DFT results

- corundum (Al2O3), Mg_{Al}, charge 0, spin 1/2, about C1 symmetry, nucleus: O with 3 Al at 1.81 to 1.93 Å and 1 Mg at 1.94 Å, 2.95 Å from the atom with the most spin: r2SCAN on HSE06 geometries (remark: in a test radical the isotropic part was over 25% off the all-electron value) isotropic hyperfine interaction with the oxygen-17 nucleus -2.57 MHz, oxygen-17 anisotropic hyperfine constant b, defined by A∥ = a + 2b -4.77 MHz
- methylated a-SiO2 representing SiOCH, with surface densities of 2.8 nm⁻² for Si-CH3 and 1.4 nm⁻² for OH, diethyl disulfide adsorbed, supercell area of 1.45 nm²: rev-vdW-DF2//r2SCAN+rVV10 (remark: not checked against measurements; one patch of a glass that a learned potential made; the slab may have a lower form) molecular adsorption energy, E(surface + molecule) − E(surface) − E(molecule) -0.71 eV
- anatase TiO2 with 1 Be for Ti and 1 O vacancy in 8 formula units, lowest arrangement found, stress-free, space group P1: r2SCAN+rVV10 (remark: not checked against measurements) average bond length d_av of Ti 1.916 Å, d_min of Ti bonds 1.709 Å, Ti effective coordination number 5.3, Δr_max(Ti) from the ideal site 0.42 Å, average bond length d_av of Be 1.640 Å, d_min of Be bonds 1.606 Å
- gas-phase reaction ZrCl4(PMe3) → ZrCl4 + PMe3: CCSD(T)//PBE0-D3(BJ) (remark: not checked against measurements) bond dissociation energy at 298 K (as an enthalpy) 97.2 kJ mol⁻¹